With a calculation of effective masses (r²SCAN on HSE06's structure, without spin-orbit coupling), we obtain for Ti3GeO8 (C222) a distance from the holes' edge to the other spin's of 0.00 eV. Calculations on Mg₂GeO₄ (Pnma) with a calculation of effective masses (r²SCAN on HSE06's structure, without spin-orbit coupling) yield a distance from the holes' edge to the other spin's of 0.00 eV.